Calculated properties

1. CoPd2GeSb7 in P1: PET-OMat-S (machine-learned potential) formation energy -0.12 eV atom⁻¹
2. NbVW$_{2}$O$_{10}$ in C2: PBEsol calculated energy band gap 0.00 eV
3. (110)-oriented Sc$_{3}$ZnAl$_{2}$ surface in P4/mmm, 4.6 Å thick film: HSE06 (remark: doubtful: the cells may differ in a second way, such as a distortion that only some of them made, so their differences needn't come from the stated change) E$_{vac}$ − E$_{F}$ 3.43 eV
4. Ge$_{9}$Si$_{7}$ in R3m, P$_\text{Ge}$ (site 6 of 9), 1/27 substitution: vdW-DF3-opt1 calculated gap between the highest occupied and lowest unoccupied levels 0.000 eV